Calculations on Sr4Sn3O10 (space group I4/mmm) with r²SCAN+rVV10 yield a shear modulus of 89 GPa and a Young's modulus of 223 GPa.

With r²SCAN+U, we obtain for MnGa2O4 (space group Imma) a shear modulus of 81 GPa and a Young's modulus of 214 GPa.

Calculations on BaLaCu10 (space group Pmmm) with DFT-PBEsol yield a shear modulus of 31 GPa and a Young's modulus of 83 GPa.

Calculations on orthorhombic Ba1 O3 Si1 (space group P2₁2₁2₁) with DFT-r2SCAN yield a shear modulus of 31 GPa and a Young's modulus of 80 GPa.

With DFT-r2SCAN, we obtain for cubic N4 Ti3 W1 (space group Pm3̄m) a shear modulus of 173 GPa and a Young's modulus of 441 GPa.

With r²SCAN+rVV10, we obtain for rhombohedral Bi1 In4 Te3 (space group R3̄m) a shear modulus of 21 GPa and a Young's modulus of 55 GPa.

With r²SCAN+rVV10, we obtain for tetragonal Ho2 Sb4 Zn1 (space group P4̄m2) a shear modulus of 34 GPa and a Young's modulus of 88 GPa.

Calculations on monoclinic Cu2 O2 Pb1 (space group C2/c) with r²SCAN+U yield a shear modulus of 20 GPa and a Young's modulus of 53 GPa.

Calculations on orthorhombic Ba1 Pd2 Sn1 (space group Pmmn) with DFT-PBEsol yield a shear modulus of 17 GPa and a Young's modulus of 47 GPa.

With DFT-r2SCAN, we obtain for Cs2Cu2TiSe4 (space group P42/mcm) a shear modulus of 19 GPa and a Young's modulus of 48 GPa.

Calculations on trigonal Ca1 N3 Ti2 (space group P3̄m1) with DFT-r2SCAN yield a shear modulus of 165 GPa and a Young's modulus of 398 GPa.

With DFT-r2SCAN, we obtain for CuBS2 (space group I-42d) a shear modulus of 69 GPa and a Young's modulus of 175 GPa.

Calculations on rhombohedral As2 K8 Te1 (space group R3̄m) with r²SCAN+rVV10 yield a shear modulus of 8 GPa and a Young's modulus of 20 GPa.

Calculations on SnTaS2 (space group P63/mmc) with DFT-r2SCAN yield a shear modulus of 34 GPa and a Young's modulus of 89 GPa.

With DFT-r2SCAN, we obtain for orthorhombic Ca1 O3 S1 (space group Pnma) a shear modulus of 29 GPa and a Young's modulus of 75 GPa.

With DFT-r2SCAN, we obtain for orthorhombic ordered Cu₂Sn₀.₅Ge₀.₅ (space group Cmcm) a shear modulus of 47 GPa and a Young's modulus of 125 GPa.

With DFT-PBEsol, we obtain for orthorhombic In2 Rb3 Sb2 (space group Immm) a shear modulus of 9 GPa and a Young's modulus of 24 GPa.

With DFT-r2SCAN, we obtain for monoclinic C5 Hf6 N1 (space group C2/m) a shear modulus of 205 GPa and a Young's modulus of 485 GPa.

With r²SCAN+rVV10, we obtain for Rb2PaF7 (space group C2/c) a shear modulus of 15 GPa and a Young's modulus of 41 GPa.

Calculations on NaZnAl (space group Imma) with DFT-r2SCAN yield a shear modulus of 32 GPa and a Young's modulus of 79 GPa.

With DFT-r2SCAN, we obtain for trigonal Ag3 O1 (space group P3̄1m) a shear modulus of 31 GPa and a Young's modulus of 86 GPa.

With DFT-r2SCAN, we obtain for monoclinic Bi1 Li3 O4 (space group P2/c) a shear modulus of 49 GPa and a Young's modulus of 123 GPa.

With DFT-r2SCAN, we obtain for YWN2 (space group P-1) a shear modulus of 153 GPa and a Young's modulus of 382 GPa.

Calculations on tetragonal Pd5 Se2 Sn1 (space group I4/mmm) with DFT-r2SCAN yield a shear modulus of 27 GPa and a Young's modulus of 66 GPa.